Computed values

HfTa (space group I41/amd); GGA-PBEsol; theoretical VBM–CBM gap: 0.00 eV
SiCO$_{4}$ (space group C222$_{1}$, No. 20), -2.4% uniaxial strain along [001]; PBE+D3; theoretical VBM–CBM gap: 6.54 eV
GeC (space group R3m); HSE; theoretical VBM–CBM gap: 2.83 eV
W$_{2}$Se$_{3}$Te (space group P3m1, No. 156), +2% biaxial strain in the (0001) plane; GW (G0W0@PBE) (remark: doubtful); theoretical VBM–CBM gap: 0.80 eV
AlCrCSi (space group R3m), at 6 GPa; PW91; theoretical VBM–CBM gap: 0.00 eV
AsInS$_{2}$Te (space group Imm2, No. 44), on the lattice of SbInS2Te; optB86b-vdW; theoretical VBM–CBM gap: 0.34 eV
CdMg$_{2}$N$_{2}$ (space group P$\bar{3}$m1, No. 164); GGA-PBEsol; theoretical VBM–CBM gap: 0.31 eV
InGaPAs (space group P3m1, No. 156); revPBE; theoretical VBM–CBM gap: 0.00 eV